1. CdPb₂SeSTe (Cm, no. 8): r2SCAN+SOC m_h* (harmonic average over directions) 0.270 m_e
2. ZnTiF6 (Fm-3m): GLLB-SC (remark: doubtful) m_h* (harmonic average over directions) 1.216 m_e
3. Li2ScO2F (P-3m1): TASK (remark: doubtful) m_h* (harmonic average over directions) 1.194 m_e
4. MgLaLuSiO6 (R3): r2SCAN (remark: doubtful) m_h* (harmonic average over directions) 1.778 m_e